Computed values

Sr4GeS5 (space group I4), neutral S-on-Ge antisite, 40-atom cell, from the pure elements by PBEsol -> formation energy E_f 2.05 eV
Ga5NPAs3 (space group Cm), neutral gallium vacancy (V_Ga) (site 2 of 5), 30-atom supercell, elemental reference states by PBEsol -> formation energy E_f 3.33 eV
AgZn7Ga4 (space group P-3m1), neutral Ag vacancy, 48-atom cell, from the pure elements by PBEsol -> formation energy E_f 0.74 eV
ScInGaN3 (space group P3m1), neutral scandium vacancy (V_Sc) (site 1 of 2), 36-atom supercell, elemental reference states by r2SCAN -> formation energy E_f 10.10 eV